Simulation summary

1. Cs2Rb2BeAsP (space group R3m): hybrid DFT (HSE06) calculated VBM–CBM gap 1.4 eV
2. YTi₂N₃ (space group P3̄m1), with the lattice vectors of YHf₂N₃: r²SCAN+SOC density of states within about 0.2 eV of the Fermi energy 0.398 states/eV per atom
3. HgGaAlTe₂Se₂ (space group C2): r²SCAN+D3(BJ) ε(0) 12
4. KICl₂ (space group R3̄m): DFT (LDA) (remark: without LO-TO splitting) highest-frequency Γ mode without LO–TO splitting 269 cm⁻¹
5. BeCuGe₂As₄ (space group I4̄2m): DFT (r2SCAN) (remark: without LO-TO splitting) highest-frequency Γ mode without LO–TO splitting 485 cm⁻¹
6. In₂Sn (space group P6₃/mmc): DFT (PBEsol) E_form 0.0 eV per atom
7. HfSiCSn (space group R3m): DFT (r2SCAN) mass density 7.453 g cm⁻³, average nearest-neighbour interatomic distance 2.130 angstrom, lattice parameter along the a axis 3.335 angstrom, lattice constant c 23.41 angstrom, mean bond length between the Hf site and its 4 nearest neighbours 2.855 angstrom
8. D022 NbAl₃, uniaxial ε_[100] = -1.5%, ε⊥ = 0: hybrid DFT (HSE06) lowest Γ-point phonon frequency excluding acoustic modes (imaginary reported as negative) 180.7 cm⁻¹
9. ordered Zn₀.₅Hg₀.₅TiO₃ (space group R3): BLYP bulk modulus B 125 GPa
10. CsKPdC2 (space group P3m1): MACE-MPA-0 (machine-learned potential) Hill-averaged shear modulus GH 12.40 GPa, Hill Young's modulus EH 32.90 GPa, elastic modulus C11 28.73 GPa, elastic modulus C12 16.91 GPa, elastic modulus C13 10.22 GPa, elastic modulus C33 239.2 GPa
11. ordered InSbTe₁.₅Se₁.₅ (space group Pm): PBEsol+D3 (remark: doubtful: it includes the strain energy of another functional's geometry) ΔE_mix vs. R3m InSbTe₃ and R3m InSbSe₃ 21.80 meV/atom
12. W₄GaGeC₂ (space group P6̄m2): DFT (PBEsol) elastic modulus C33 358.8 GPa, elastic modulus C44 129.5 GPa, Poisson's ratio (Voigt–Reuss–Hill average) 0.316, polycrystalline longitudinal sound velocity 5.124 km s⁻¹, aggregate shear-wave velocity VS 2.657 km s⁻¹, ΘD (elastic) 375.4 K
13. KVCl₆ (space group R3̄), with the lattice vectors of RbVCl₆: BEEF-vdW calculated VBM–CBM gap 0.9 eV
14. CaPbSe₂ (space group P4/mmm): DFT (r2SCAN) mass density 6.016 g cm⁻³, average nearest-neighbour interatomic distance 3.033 angstrom, lattice parameter along the a axis 4.294 angstrom, lattice constant c 6.066 angstrom, mean bond length between the Ca site and its 6 nearest neighbours 3.035 angstrom
15. SrCaPt₂Ga (space group C2): DFT (r2SCAN) cell volume per atom 22 Å3/atom
16. Zn₃SeTe₂ (space group P3m1): PET-OMat-S (machine-learned potential) E_form -0.5 eV per atom
17. Pt₄PdAu (space group P2/m): OFR2 density of states within about 0.4 eV of the Fermi energy 1.333 states/eV per atom, ΔE_mix vs. I4/mmm Pt₂Pd and I4/mmm Pt₂Au -6.545 meV/atom
18. Hf₂AlC MAX phase: DFT (r2SCAN) mass density 9.934 g cm⁻³, average nearest-neighbour interatomic distance 2.446 angstrom, lattice parameter along the a axis 3.264 angstrom, lattice constant c 14.35 angstrom, mean bond length between the Hf site and its 3 nearest neighbours 2.260 angstrom; vs expt.: density 9.94 g/cm³ (theoretical density from lattice parameters), a = 3.28, c = 14.36 Å
19. Zn₃SnO (space group Pm3̄m): DFT (r2SCAN) mass density 7.035 g cm⁻³, average nearest-neighbour interatomic distance 2.314 angstrom, lattice parameter along the a axis 4.274 angstrom, mean bond length between the Zn site and its 2 nearest neighbours 2.137 angstrom
20. Cd₂ZrO₄ (space group Imma): DFT (r2SCAN) reciprocal of the direction-averaged inverse hole effective mass 1.501 mₑ
21. Ni₅Cu (space group P4/mmm): EAM (force field) cell volume per atom 11 Å3/atom
22. Ba2CaGaO (space group P4/mmm): DFT (r2SCAN) mass density 4.596 g cm⁻³, average nearest-neighbour interatomic distance 2.769 angstrom, mean Ca–neighbor distance (2 nearest neighbors) 2.310 angstrom, mean Ba–neighbor distance (2 nearest neighbors) 2.798 angstrom
23. ordered Cd₀.₅Zn₀.₅S₀.₅Se₀.₅ (space group P3m1), biaxial ε∥ = -0.8%, (0001) plane: DFT (LDA) cell volume per atom 22 Å3/atom
24. CaMgHfZrN₄ (space group P2/m): PET-OMat-S (machine-learned potential) E_form -1.5 eV per atom
25. Cd₅OS₄ (space group I4̄m2): r²SCAN+D3(BJ) E_form -0.9 eV per atom
26. Ga₃P₂As (space group P3m1), with the lattice vectors of Al₃P₂As: hybrid DFT (HSE06) calculated direct gap Eg,dir 2.107 eV
27. WVTe4 (space group R3m): TM largest on-site spin moment 0.974 μ_B
28. CuHg₂BS₄ (space group I4̄), ε_[100] = +0.75%, uniaxial: DFT (r2SCAN) lowest Γ-point phonon frequency excluding acoustic modes (imaginary reported as negative) 34.54 cm⁻¹
29. VNbCN (space group I4₁md): hybrid DFT (HSE06) calculated VBM–CBM gap 0.0 eV
30. HfFeIrIn (space group F4̄3m), biaxial ε∥ = -2.4%, (110) plane: AM05 density of states within about 0.2 eV of the Fermi energy 0.262 states/eV per atom, Fermi-surface average of vF 2.454 10⁵ m/s
31. Cu₃AuN (space group Pm3̄m): DFT (PBEsol) cell volume per atom 12 Å3/atom
32. ordered WSe₀.₂₅Te₁.₇₅ (space group Cm), ε_[001] = +1.6%, uniaxial: rVV10 E_strain 2.370 meV/atom, applied uniaxial stress (σ > 0 for tension) 1.801 GPa